First-principles data

Mn3Fe2O5 in R-3m; PBE; average volume per atom 10.5 A^3/atom